Computed values

monoclinic HfO2 [P21/c], vacancy–W complex (V_O–W_Hf), charge 0, spin 1, on the O site with 4 Hf at a mean 2.20 Å, about C1 symmetry, nucleus: Hf with 7 O at 2.04 to 2.25 Å, 3.4 Å from the atom with the most spin
functional: PBEsol on HSE06 geometries
remark: hardly checked against measurements for such a metal; the isotropic part lacks core polarization
A_iso(¹⁷⁷Hf): 13.6 MHz
dipolar ¹⁷⁷Hf hyperfine coupling constant T (A∥ = a_iso + 2T): 0.34 MHz